{"compound": "B₂Nb", "space_group": "P6/mmm", "system": "vanadium diffusion by exchange with a vacancy, on the Nb sublattice, in a pair with one Nb vacancy", "method": "PBEsol on r2SCAN geometries", "magnetic moment of V (in the lowest state) [μB]": 0}
{"compound": "Al₃Ti", "space_group": "I4/mmm", "system": "vanadium diffusion by exchange with a vacancy, initial configuration V on Al site plus V(Al), ground-state pair has V shifted to the Ti site", "method": "RPBE on r2SCAN geometries", "magnetic moment of V (at the transition state) [μB]": 0.96}
{"compound": "AlNTi₂", "space_group": "P6₃/mmc", "system": "vanadium atom occupying an Al lattice site", "method": "PBEsol on r2SCAN geometries", "magnetic moment of V [μB]": 0}